First-principles data

Compound; Space group; System; Theory; Remark; Result
chlorinated rutile TiO2(110), with 2.6 terminal Cl and 2.6 bridging Cl per nm²; -; "O atom (bonded to Ru; one of 2 alike) of intact adsorbed RuO4, 0.87 nm⁻² coverage"; r2SCAN on r2SCAN+rVV10 geometries; -; O Bader charge (ground state) -0.49 e
amorphous HfO2 with 6.7 F per nm²; -; "surface O atom (bonded to 2 Hf, and to Si of the adsorbate; 2.3 Å below the adsorbate-free surface's top heavy atom) beside reacted SiCl4 (split into Cl3Si (on O) and Cl (on Hf)), coverage 0.84 per nm²"; r2SCAN on r2SCAN+rVV10 geometries; "one small patch, and a learned potential made the glass; the surface is metastable, as it has a lower form; other products may be lower"; "O Bader charge (ground state) -1.52 e; Bader atomic charge q(O) in the core-hole final state, hole charge counted -0.90 e"
α-cristobalite SiO2(101) surface with 4.9 single silanol groups per nm²; -; "surface O atom (bonded to Si, and to Ga of the adsorbate; accepting an H bond from O; 0.1 Å below the adsorbate-free surface's top heavy atom) beside reacted Ga(NEt2)3 (turned into C12H31GaN3 (with H from the slab, on O)), 0.61 nm⁻² coverage"; r2SCAN on r2SCAN+rVV10 geometries; other products may be lower; "O Bader charge (ground state) -1.51 e; Bader atomic charge q(O) in the core-hole final state, hole charge counted -0.85 e"
bare monoclinic-phase ZrO2 (-111) substrate; -; "O atom (in C3H9OSi; bonded to Si, and to Zr of the surface) of reacted SiMe3(OH) (split into C3H9OSi (on Zr) and H (on O)), 0.75 nm⁻² coverage"; r2SCAN on r2SCAN+rVV10 geometries; other products may be lower; "O Bader charge (ground state) -1.48 e; Bader atomic charge q(O) in the core-hole final state, hole charge counted -0.87 e; change in adsorbate Bader electron population from the ground state to the core-hole state (overestimates electron transfer) 0.26"
hydroxyl-covered wurtzite-type ZnO(0001) bearing 5.6 bridge-bonded OH groups per square nanometer; -; "surface O atom (bonded to 3 Zn, and to In of the adsorbate; 0.1 Å below the adsorbate-free surface's top heavy atom) beside the adsorbed product of the step O-H* + InEt3 → O-InEt2* + C2H6, 0.92 nm⁻² coverage"; r2SCAN on r2SCAN+rVV10 geometries; "the slab has an unscreened polarization field; the product may have lower forms"; "O Bader charge (ground state) -1.27 e; Bader atomic charge q(O) in the core-hole final state, hole charge counted -0.81 e"
HfZrO4; Pc; N on O's site next to Sr on Hf's site, polar orthorhombic phase, Hf and Zr in alternate (001) planes, charge -1, on the O site with 2 Hf at 2.12 to 2.24 Å and 2 Zr at 2.15 to 2.26 Å; r2SCAN; -; "Bader partial charge q on one oxygen atom lying 2.3 Å from the defect center -1.32 e; Bader partial charge q on one oxygen atom lying 2.4 Å from the defect center -1.33 e; Bader partial charge q on one hafnium atom lying 2.6 Å from the defect center 2.58 e; Bader partial charge q on one zirconium atom lying 2.6 Å from the defect center 2.59 e; O QTAIM charge (single atom, 2.7 Å from the defect centre, lower-valued of 2 site types there) -1.30 e; Bader charge on a single O atom at 2.7 Å from the defect centre, the higher of 2 distinct values there -0.98 e"
rhombohedral lanthanum aluminate; -; defect pair of N replacing O and a vacancy on the O sublattice (N_O–V_O), net charge +3 e; r2SCAN; -; "Bader partial charge q on one oxygen atom lying 3.5 Å from the defect center -1.56 e; Bader partial charge q on one lanthanum atom lying 3.6 Å from the defect center 2.15 e; Bader partial charge q on one oxygen atom lying 3.7 Å from the defect center -1.56 e; Bader partial charge q on one oxygen atom lying 4.8 Å from the defect center -1.57 e"
Al2O3 (amorphous, bare surface); -; "surface O atom (bonded to 4 Al; 2.6 Å below the adsorbate-free surface's top heavy atom; one of 2 alike) beside reacted GaMe3 (split into C2H6Ga (on O) and CH3 (on Al)), 0.90 nm⁻² coverage"; r2SCAN on r2SCAN+rVV10 geometries; "one small patch, and a learned potential made the glass; other products may be lower"; "O Bader charge (ground state) -1.69 e; Bader atomic charge q(O) in the core-hole final state, hole charge counted -0.98 e; CLS_max − CLS_min for O 1s over like atoms (initial state) 0.19 eV"
pristine (10-10) facet of β-phase Si3N4; -; O atom (bonded to H and C, and to Si of the surface) of intact adsorbed EtOH, 0.76 nm⁻² coverage; r2SCAN on r2SCAN+rVV10 geometries; a bond of the surface opens; "O Bader charge (ground state) -1.38 e; Bader atomic charge q(O) in the core-hole final state, hole charge counted -0.87 e; change in adsorbate Bader electron population from the ground state to the core-hole state (overestimates electron transfer) 0.16"
zircon (ZrSiO4); -; defect pair of La replacing Zr and a vacancy on the O sublattice (La_Zr–V_O), net charge +1 e; r2SCAN; -; "Bader partial charge q on one oxygen atom lying 2.3 Å from the defect center -1.50 e; O Bader charge averaged over 2 atoms located 2.5 Å from the center of the defect -1.50 e; O Bader charge averaged over 2 atoms located 2.6 Å from the center of the defect -1.49 e; Bader partial charge q on one zirconium atom lying 3.0 Å from the defect center 2.73 e; Bader partial charge q on one silicon atom lying 3.1 Å from the defect center 3.19 e; O Bader charge averaged over 2 atoms located 3.2 Å from the center of the defect -1.49 e"
pristine (010) facet of β-phase Ga2O3; -; "surface O atom (bonded to 2 Ga, and to Si of the adsorbate; 0.1 Å above the adsorbate-free surface's top heavy atom; O-Ga 1.90 to 2.23 Å, O-adsorbate Si 1.63 Å) beside reacted SiH(NMe2)3 (split into C4H12N2Si (on Ga and O), H (on Ga) and C2H6N (on Ga)), 0.73 nm⁻² coverage"; r2SCAN on r2SCAN+rVV10 geometries; "the surface is metastable, as it has a lower form; other products may be lower"; "O Bader charge (ground state) -1.49 e; Bader atomic charge q(O) in the core-hole final state, hole charge counted -0.89 e"
(2×2)-O/Ru(0001) (0.25 ML, hcp hollow); -; O atom (bonded to C and Si) of intact adsorbed (3-aminopropyl)triethoxysilane, 0.57 nm⁻² coverage; r2SCAN on r2SCAN+rVV10 geometries; -; O Bader charge (ground state) -1.39 e
Ge(100)-(2×1), with one OH and one H on each dimer, and every OH on the same side of the row; -; "surface O atom (bonded to Ge, and to Ga of the adsorbate; level with the adsorbate-free surface's top heavy atom) beside the adsorbed product of the step O-H* + GaMe3 → O-GaMe2* + CH4, coverage 0.78 per nm²"; r2SCAN on r2SCAN+rVV10 geometries; the product may have lower forms; "O Bader charge (ground state) -1.25 e; Bader atomic charge q(O) in the core-hole final state, hole charge counted -0.76 e"
AlN(0001) surface with three F atoms per four surface Al atoms; -; "O atom (bonded to 2 H, and to Al of the surface; donating 2 H bonds to F) of intact adsorbed H2O, 1.00 nm⁻² coverage"; r2SCAN on r2SCAN+rVV10 geometries; "the slab has an unscreened polarization field; a bond of the surface opens"; "O Bader charge (ground state) -1.44 e; Bader atomic charge q(O) in the core-hole final state, hole charge counted -0.90 e; change in adsorbate Bader electron population from the ground state to the core-hole state (overestimates electron transfer) 0.18"
TaN(001)/amorphous HfO2/TaN(001) with an excess of 4.8 O atoms nm⁻²; -; "O atom (bonded to 1 Hf at 1.98 Å and 3 Ta at 2.06 to 2.49 Å; 1.1 Å from the defect's centre; 1.2 Å outside the electrode's outer plane) at an N vacancy (0.3 Å outside the electrode's outer plane) in a stack"; r2SCAN; "one small model of the interface; the stack has a lower, rebuilt form; includes a wider rearrangement of the stack; atoms move off their sites"; O Bader charge (ground state) -1.30 e
hexagonal La2O3 with a bare (0001) surface; -; "O atom (bonded to Mo, and to La of the surface; one of 2 alike) of intact adsorbed MoO2Cl2, 0.83 nm⁻² coverage"; r2SCAN on r2SCAN+rVV10 geometries; -; O Bader charge (ground state) -0.90 e
hafnon (hafnium silicate); -; defect pair of N replacing O and Ti replacing Hf (N_O–Ti_Hf), net charge +1 e; r2SCAN; -; "Bader partial charge q on one oxygen atom lying 1.4 Å from the defect center -1.04 e; Bader partial charge q on one oxygen atom lying 2.0 Å from the defect center -1.44 e; O Bader charge averaged over 2 atoms located 2.2 Å from the center of the defect -1.44 e; Bader partial charge q on one silicon atom lying 2.3 Å from the defect center 3.15 e; Bader partial charge q on one oxygen atom lying 2.8 Å from the defect center -1.44 e; Bader partial charge q on one hafnium atom lying 2.8 Å from the defect center 2.71 e"
bixbyite indium oxide; -; defect pair of W replacing In and Zn replacing In (W_In–Zn_In), charge +2, on the In site with 6 O at 2.13 to 2.23 Å, atom: O with 1 W at 1.83 Å and 2 In at 2.37 Å, 1.8 Å from the defect; r2SCAN; -; "net Bader charge on O in the ground state -1.13 e; Bader charge difference Δq of O (defective minus pristine crystal) 0.16 e"